Computed values

At the r2SCAN+rVV10 level, TbNd2Rb3S6 (C2/m) shows an effective hole mass parallel to b of 0.66 m₀, a hole effective mass along a of 0.66 m₀ and an effective mass of holes along c* of 3.9 m₀. According to r2SCAN+U, ULi2Cl6 (P-31m) has a hole effective mass in the ab plane of 7.4 m₀ and an effective mass of holes in the c direction of 6.3 m₀. At the r2SCAN+rVV10 level, ordered CdGe0.5Si0.5As2 (I-4) shows a hole effective mass in the ab plane of 0.43 m₀ and an effective mass of holes in the c direction of 0.16 m₀. At the r2SCAN+rVV10 level, C18H10F12I2N2 (P-1) shows a hole effective mass along a of 7.7 m₀. At the DFT (r2SCAN) level, PuLiF6 (R-3) shows an effective mass of holes in the c direction of 33 m₀. According to DFT (r2SCAN), La2O5Se (Pc) has a valence-band hole effective mass at an angle of 7° to the reciprocal axis c* of 2.9 m₀ and an effective mass of holes at 7° to the a-axis of 7.5 m₀. According to DFT (r2SCAN), KGdPdO3 (C2/m) has an effective hole mass parallel to b of 0.84 m₀ and an effective mass of holes in the c direction of 40 m₀. According to r2SCAN+rVV10, PuAgKCl6 (P-31c) has a hole effective mass in the ab plane of 19 m₀. According to r2SCAN+rVV10, rubidium indium diselenide (C2/c) has an effective hole mass parallel to b of 1.3 m₀, a hole effective mass along a of 1.3 m₀ and an effective mass of holes along c* of 21 m₀. At the DFT (r2SCAN) level, Zn2AsO5H (P-1) shows a m*h (16° off [1−11]) of 1.8 m₀, a m*h (10° off [011]) of 4.1 m₀ and a hole effective mass at 17° from the normal to the bc plane of 14 m₀. According to r2SCAN+rVV10, SnP2Se6 (R3) has a hole effective mass in the ab plane of 0.63 m₀. According to DFT (r2SCAN), RbEr2Cu3Se5 (Cmcm) has a hole effective mass along a of 0.33 m₀, an effective mass of holes in the c direction of 1.1 m₀ and an effective hole mass parallel to b of 2.8 m₀. At the DFT (r2SCAN) level, VMnTlS3 (Cmcm) shows an effective mass of holes in the c direction of 1.2 m₀, a hole effective mass along a of 1.8 m₀ and an effective hole mass parallel to b of 4.6 m₀. At the r2SCAN+rVV10 level, C10H10Cl2N2 (P-1) shows a m*h (4° off [110]) of 4.7 m₀, a m*h (2° off [101]) of 12 m₀ and a m*h (12° off [1−1−1]) of 24 m₀. At the r2SCAN+rVV10 level, Ba5P8 (C2/m) shows an effective mass of holes at 3° to the a-axis of 0.47 m₀, a valence-band hole effective mass at an angle of 3° to the reciprocal axis c* of 1.4 m₀ and an effective hole mass parallel to b of 1.7 m₀. At the r2SCAN+U level, CuFe2Ti3P6O24 (P1) shows a hole effective mass at 12° from the normal to the bc plane of 32 m₀.